DFT results

Sc2O3(0001) surface in R-3c by r²SCAN => surface energy σ 1.7 J/m^2
ScAlO3 perovskite(102) surface in Pnma by r²SCAN => surface energy σ 1.8 J/m^2